Simulation summary

formula	space group	case	functional	remark	result
BeMoN$_2$	P6$_3$mc	elements: metals	r²SCAN	-	energy of the cheapest swap of two unlike atoms 6.02 eV
Rb$_4$ZnTe$_5$	Ibam	-	r2SCAN+rVV10	-	volume 41.7 Å³/atom
TiRh$_3$Ga$_2$	Cmme	-	r²SCAN	-	computed band gap 0.00 eV
Ti$_3$BeGe$_4$Sb$_2$	P4/nmm	-	r²SCAN	-	shear modulus 88 GPa; Young's modulus 210 GPa
LuTmCl6	C2/c, monoclinic	(110) surface plane	r²SCAN	-	adsorption energy of CO by the try's functional -0.55 eV
YSnGe	Cmcm	(151) surface	r²SCAN	-	work function 3.60 eV
La$_2$Tl	I4/mcm	-	a learned potential, on a structure that the potential relaxed and DFT didn't	-	volume by a learned potential, on a structure that it relaxed and DFT didn't 34.15 Å³ per atom; formation energy by a learned potential, on a structure that it relaxed and DFT didn't -0.336 eV per atom; energy above rivals by a learned potential, on a structure that it relaxed and DFT didn't 77 meV per atom
MgIn2O4	P4122	-	r²SCAN	-	computed band gap 2.10 eV
Cu4CdZnGe2O8	Pbcm	-	r²SCAN	-	volume 11.7 Å³/atom
rosiaite-type CaSb$_2$O$_6$(11$\bar{2}$2)	-	-	r²SCAN	-	surface energy 1.17 J/m2
Be$_2$GaPN$_4$	I$\bar{4}$2m	-	r²SCAN	-	density 4.24 g/cm³; energy above competing phases 10 meV/atom; cohesive energy 5.17 eV/atom
Ag$_8$CdIn$_7$Te$_8$S$_7$I	P1	-	HSEsol	-	volume 28.8 Å³/atom
Ca3In2O6	C2/m	-	a learned potential, on a structure that the potential relaxed and DFT didn't	-	volume by a learned potential, on a structure that it relaxed and DFT didn't 13.63 Å³ per atom; formation energy by a learned potential, on a structure that it relaxed and DFT didn't -2.581 eV per atom; energy above rivals by a learned potential, on a structure that it relaxed and DFT didn't 107 meV per atom
NiMnF$_8$	Pmmn	-	r2SCAN+rVV10	-	volume 10.8 Å³/atom
Nd$_6$C$_5$O$_6$	P$\bar{1}$	-	r²SCAN	4f moments left out	magnetic moment 0.00 μB/atom
NbMn2Co4Sb4	P4/mmm	-	r²SCAN	-	formation energy -0.02 eV/atom